Simulation summary

At the DFT (r2SCAN) level, the (013) surface of BaCu₂As₄ [No. 70] shows a surface formation energy of 0.5 J/m².